Simulation summary

When Na4SnSe4 (P-421c) is calculated with r²SCAN+rVV10 shifted to the HSE06 gap, the refractive index at 589 nm (across c) is 2.33 and the refractive index at 589 nm (along c) is 2.35. When Tl2ZrBr4Cl2 (C2/m, monoclinic) is calculated with r²SCAN+rVV10, the mean Bader charge (Tl) is 0.76 e, the mean Bader charge (Zr) is 2.33 e, the mean Bader charge (Br) is -0.63 e and the mean Bader charge (Cl) is -0.68 e. When V6Cr2Ga (C2/m, monoclinic) is calculated with r2SCAN, the nearest neighbours (V–V) is 2.47 Å, the nearest neighbours (V–Cr) is 2.52 Å and the nearest neighbours (V–Ga) is 2.62 Å. When Zr2Se2S (Immm, orthorhombic) is calculated with r2SCAN, the electrons per atom (filled shells, Zr 4d) is 2.9, the electrons per atom (filled shells, Se 4p) is 4.5, the band centre from the Fermi level (filled shells, Se 4p) is -4.17 eV, the electrons per atom (filled shells, S 3p) is 4.6 and the band centre from the Fermi level (filled shells, S 3p) is -4.88 eV. We ran r2SCAN on La6CoRh2Au (R3, rhombohedral) (remark: metallic, and in good metals electrons carry most of the heat) and found that its bulk over shear modulus is 2.88, its longitudinal sound speed is 2.53 km/s, its transverse sound speed is 1.23 km/s, its mean sound speed is 1.39 km/s, its Debye temperature is 133 K and its minimum lattice thermal conductivity is 0.29 W/(m K). When Cu3B6O12·H2O (Fdd2, orthorhombic) is calculated with r2SCAN, the nearest neighbours (H–O) is 0.96 Å, the nearest neighbours (B–O) is 1.46 Å and the nearest neighbours (Cu–O) is 1.90 Å. When Sn2SeS (P2_1/m, monoclinic) is calculated with HSE06, the calculated least direct gap is 1.42 eV, the calculated band gap with spin-orbit coupling is 0.93 eV and the calculated least direct gap with spin-orbit coupling is 1.40 eV. When Li3MnFe2(BO3)3 (P1, triclinic) is calculated with r²SCAN+U, the Curie Weiss temperature is -33 K. We ran HSE06 on Cs2RbInAs2 (Ibam, orthorhombic) and found that its calculated band gap is 1.25 eV. We ran r2SCAN on Zr3MoMn8 (P1) and found that its electrons per atom (filled shells, Zr 4d) is 3.2, its band centre from the Fermi level (filled shells, Zr 4d) is -1.81 eV, its electrons per atom (filled shells, Mo 4d) is 5.5, its band centre from the Fermi level (filled shells, Mo 4d) is -1.60 eV, its electrons per atom (filled shells, Mn 3d) is 5.6 and its band centre from the Fermi level (filled shells, Mn 3d) is -2.83 eV. We ran r2SCAN on Y4Zn3Sn (R-3m, rhombohedral) and found that its permittivity at 633 nm (ε1) is 1.3 and its permittivity at 633 nm (ε2) is 25. When ScNiSn2 (Cmcm, orthorhombic) is calculated with r2SCAN, the field gradient Vzz (Sc) is -0.17 ×10²¹ V/m², the field gradient's asymmetry (Sc) is 0.32, the quadrupole coupling size (Sc) is 0.879 MHz, the highest NQR line (Sc) is 0.186 MHz, the field gradient Vzz (Ni) is -1.44 ×10²¹ V/m² and the field gradient's asymmetry (Ni) is 0.03.